First-principles data

Formula, Case, Functional, Remark, Result
"3-atom In cluster on hydroxylated monoclinic HfO2(-111), with 2.3 terminal OH and 2.3 bridging OH per nm²", "putative global minimum, unreacted with the surface", rev-vdW-DF2, the same calculation in r2SCAN+rVV10 missed its lab check, "−E_form per atom of the adsorbed cluster, relative to isolated adatoms (positive = stable) 0.23 eV; detachment energy of one atom to an isolated adatom 0.31 eV; E_b = (E_slab + n E_atom − E_cluster/slab)/n 1.60 eV"
Co_2/m-WO3(001) (clean surface), "putative global minimum, unreacted with the surface", rev-vdW-DF2, the same calculation in r2SCAN+rVV10 missed its lab check; may include a change of the surface itself; an atom lies within the surface, "−E_form per atom of the adsorbed cluster, relative to isolated adatoms (positive = stable) -0.01 eV; detachment energy of one atom to an isolated adatom -0.02 eV"